DFT results

With Boltzmann equation in r2SCAN, we obtain for OSeZn2 (I-42d) a relative coherence contribution to the lattice thermal conductivity at room temperature (BTE, r2SCAN) of 1.43 %, a lattice thermal conductivity anisotropy ratio κ_max/κ_min at room temperature (BTE, r2SCAN) of 1.13, a lattice contribution to the thermal conductivity along the least conducting axis at room temperature, calculated by solving the BTE with the r²SCAN functional of 10.84 W/(m·K), an average phonon linewidth-to-frequency ratio at room temperature from the Boltzmann transport equation with r2SCAN of 1.03 % and an average lattice thermal conductivity at room temperature from the Boltzmann transport equation with r2SCAN of 11.32 W/(m·K).
Calculations on AgO2Sc (P63/mmc) with a model fitted to full electron-phonon transport (PBEsol, on bands fitted to HSE06's) yield a p-type PF_max (averaged over directions, model fitted to full electron-phonon matrix elements) of 12 μW/(cm K²).
With Boltzmann equation in r2SCAN+U, we obtain for Cu7O19V6 (P-1) a wave-like tunneling fraction of the lattice thermal conductivity at room temperature from the Boltzmann transport equation with r2SCAN+U of 23.53 % and an average phonon linewidth-to-frequency ratio at room temperature from the Boltzmann transport equation with r2SCAN+U of 5.51 %.
Calculations on a (001) slab of Al2Se5 (C2/m) with r2SCAN+rVV10 (remark: perhaps lowered by a distortion) yield a surface energy of 0.17 J/m^2.
With HSE06, on the structure from r2SCAN+rVV10, we obtain for MgSn2O3 (Cmcm) a high-frequency dielectric constant (HSE06) of 5.83.
Calculations on As2Gd3Te (P-3m1) with Boltzmann equation in r2SCAN yield a relative coherence contribution to the lattice thermal conductivity at room temperature (BTE, r2SCAN) of 0.71 % and an average phonon linewidth-to-frequency ratio at room temperature from the Boltzmann transport equation with r2SCAN of 0.43 %.
With DFT (r2SCAN), we obtain for a (211) slab of AuHf (P4/mmm) a workfunction of 3.95 eV.
With DFT (r2SCAN), we obtain for GeHf8Si7 (P-1) a ρ_calc of 10.32 g cm⁻³, a signed distance to the hull of all other phases (positive above) of 4 meV per atom, an E_coh per atom of 6.30 eV per atom and a density of states at the Fermi level of 0.19 per eV per atom.
With DFT (r2SCAN), we obtain for Cd3S2Se (Imm2) a ρ_calc of 5.02 g cm⁻³, a signed distance to the hull of all other phases (positive above) of 5 meV per atom and an E_coh per atom of 2.73 eV per atom.
Calculations on Ag3Al5Ba (Cmcm) with linear response in r2SCAN yield an electron-phonon mass enhancement parameter λ of 0.48.
Calculations on a (01-1) slab of AsCaP2 (P-1) with DFT (r2SCAN) yield a workfunction of 4.86 eV.
With r2SCAN+U, we obtain for Ba2FeO5Tl (C2/c) a V/N of 16.8 A^3/atom.
With G0W0@r2SCAN, we obtain for Se4TeZn5 (P3m1) (start: r²SCAN, carriers: electrons) a me* (G0W0, lightest direction) of 0.14 m0, a G0W0 electron effective mass along the heaviest direction of 0.15 m0, an assured electron density-of-states effective mass (G0W0) of 0.14 m0, an electron complexity factor (G0W0) of 1 and an assured electron Fermi-surface complexity factor Nv*K* at the G₀W₀ level of 1.
Calculations on Pb2YSbO6 (C2/c) with Boltzmann equation in r2SCAN yield a relative coherence contribution to the lattice thermal conductivity at room temperature (BTE, r2SCAN) of 33.31 %, a lattice thermal conductivity anisotropy ratio κ_max/κ_min at room temperature (BTE, r2SCAN) of 1.20, a lattice contribution to the thermal conductivity along the least conducting axis at room temperature, calculated by solving the BTE with the r²SCAN functional of 1.31 W/(m·K), an average phonon linewidth-to-frequency ratio at room temperature from the Boltzmann transport equation with r2SCAN of 5.24 % and a mean phonon thermal conductivity at room temperature calculated with the r2SCAN functional of 1.43 W/(m·K).
With DFT (r2SCAN), we obtain for TbNi3CuB (P6/mmm) an intraband plasma energy at the r2SCAN level of 4.34 eV, a 300 K resistivity of 8-nm-wide square nanowires calculated with the r²SCAN functional of 18.5 uOhm cm, a phonon-limited resistivity at 77 K from the Ziman formula (r2SCAN) of 2.21 uOhm cm, a Drude momentum relaxation time at room temperature calculated with r²SCAN of 16.5 fs, a r2SCAN phonon-limited TCR at room temperature of 0.391 % per K and a resistivity anisotropy ρ_max/ρ_min (r2SCAN) of 1.64.
Calculations on Au4O4STe (P213) with DD-r2SCANH with spin-orbit coupling yield an offset of the lowest direct gap above the band gap computed with DD-r²SCANH of 0.09 eV.
With DFT (r2SCAN), we obtain for a (0001) slab of rhombohedral FOY a surface energy of 0.52 J/m^2.
Calculations on Ba2MgCoCr2F14 (C2/c) with r2SCAN+U (remark: without scattering by spins) yield a κph,a (300 K, r2SCAN+U BTE) of 0.79 W/(m·K), a b-axis κL at room temperature from the phonon BTE with r2SCAN+U of 1.14 W/(m·K), a κph ∥ c (300 K, BTE, r2SCAN with Hubbard U) of 1.16 W/(m·K), a lattice thermal conductivity along the most conductive direction at room temperature (BTE, r2SCAN+U) of 1.16 W/(m·K) and a κl,avg (300 K, isotopically pure, BTE, r²SCAN+U) of 1.03 W/(m·K).
With DFT (r2SCAN), we obtain for a (311) slab of Mn3P6Pd20 (Fm-3m) a surface energy of 1.46 J/m^2.
With HSE06+D3, we obtain for CdZnSn2As4 (I-4) (temperature: 300) a lattice thermal cond. κ_latt ∥ c (T = 300 K, HSE06, Boltzmann eq.) of 11.15 W/(m·K).
Calculations on Pd4Sb2Sr (P42/mnm) with DFT (r2SCAN) yield a magnetic moment of 0.00 μB/atom.
With r2SCAN+rVV10, we obtain for PdSeS (P212121) a formation energy from the elements of -0.32 eV per atom.
Calculations on monoclinic O3Y2 (C2/m) with DD-r2SCANH with spin-orbit coupling yield a calculated VBM–CBM gap of 6.70 eV. As measured, O3Y2 (cubic, Ia-3) has a band gap of 5.6 eV.
Calculations on jeppeite (K2O13Ti6) (C2/m) with hybrid DFT (HSE06) yield a BTE-calculated a-axis lattice thermal conductivity κL at room temperature at the HSE06 level of 2.56 W/(m·K), a κph,b (300 K, HSE06 BTE) of 5.36 W/(m·K), a lattice thermal cond. κ_latt ∥ c (T = 300 K, HSE06, Boltzmann eq.) of 3.92 W/(m·K), a phonon mean-free-path at a normalised accumulated thermal conductivity of 0.5 at room temperature (Peierls–Boltzmann equation, HSE06) of 17.8 nm, a HSE06-BTE average κ_lat at room temperature with no isotope scattering of 4.02 W/(m·K) and a four-phonon scattering fraction for heat-carrying phonons at room temperature (BTE, HSE06) of 7.0 %. Experiment gives it a thermal conductivity of 3.52 W/(m K) (ceramic, 300 K, 2.2% porosity).